Simulation summary

When malanite (Pt2CuS4) is calculated with HSE06, the calculated band gap is 0.00 eV.
When trigonal Sb2Si2Te5 (P-3m1) is calculated with r2SCAN+D4 with the gap of HSE06, with independent particles, the film extinction coefficient at 193 nm is 1.51 and the optical constant n of the film at a wavelength of 193 nm is 1.32.
When tetragonal SrLi2GeTe4 (I-42m) is calculated with r2SCAN+rVV10, the formation energy is -0.97 eV/atom.
We ran r²SCAN on rhombohedral Ir2Ba3O9 (R-3m) and found that its bulk modulus B0 is 104 GPa.
We ran r2SCAN+rVV10 on monoclinic Nb2CuTe4 (Pm) and found that its shear modulus of elasticity is 34 GPa and its modulus of elasticity is 87 GPa.
When orthorhombic PtHf3C (Cmcm) is calculated with Boltzmann equation in r2SCAN, the fractional contribution of intermode tunnelling to κph at T = 300 K from the phonon Boltzmann equation in r2SCAN is 1.43 % and the mean phonon Γ/ω at 300 K (r2SCAN BTE) is 0.55 %.
When Ba2TiS4 (Pnma) is calculated with HSE06, the calculated direct band gap is 2.98 eV.
We ran PBEsol on tetragonal Sn4La10O3 (I4/mmm) and found that its shear modulus of elasticity is 31 GPa and its modulus of elasticity is 81 GPa.
When orthorhombic CdCu2GeSe2S2 (Pmn2_1) is calculated with r²SCAN, the ρ_calc is 5.19 g/cm^3, the energy relative to competing phases is 13 meV/atom and the cohesion energy is 3.42 eV/atom.
When the (001) tetragonal Ti2Sr2BaO7 surface (I4/mmm) is calculated with r²SCAN, the E_surf is 0.73 J/m^2.
We ran the Bethe-Salpeter equation (on r2SCAN's bands) on rhombohedral barium orthoarsenate (R-3m) and found that its BSE binding energy of the lowest singlet exciton is 1.150 eV, its ΔEST is 461.3 meV, its first bright exciton's oscillator strength in its most strongly absorbed polarisation is 0.3 per nm³, its total oscillator strength f_tot of the first bright exciton is 0.18 per nm³, its energy spacing from the lowest singlet exciton (S1) to the first nondark one is 0.000 meV and its energy offset ΔE of the lowest optically bright exciton from the lowest singlet state is 0.000 meV.
When tetragonal CdBeSi2As4 (I-4) is calculated with strained cells' stresses (r2SCAN), the AMSET input longitudinal modulus is 137 GPa.
We ran r²SCAN on hexagonal IrFe (P-6m2) and found that its formation energy is -0.09 eV/atom.
When orthorhombic Ni2BaF6 (Pnma) (temperature: 300, grain: 50) is calculated with HSE06 (remark: without scattering by spins), the κph at 300 K along the most thermally conductive direction, from the BTE at the HSE06 level is 2.86 W/m-K, the average lattice thermal conductivity without isotope scattering at 300 K from the Boltzmann transport equation using HSE06 is 2.49 W/m-K, the κL along a at 300 K (HSE06, BTE) is 2.20 W/m-K, the lattice contribution to the thermal conductivity along b at 300 K (Boltzmann transport, HSE06 hybrid functional) is 2.86 W/m-K and the lattice thermal cond. κ_latt ∥ c (T = 300 K, HSE06, Boltzmann eq.) is 2.38 W/m-K.
When orthorhombic NiNa2O2 (Cmc2_1) is calculated with BSE on r2SCAN, the oxygen K-edge XANES linear dichroic signal is 2.72 Mb and the BSE depth of the lowest-energy O K-edge XAS peak below the CBM is 2.1 eV.
We ran HSE06 on triclinic TlSeS2 (P1) and found that its calculated direct band gap is 1.82 eV.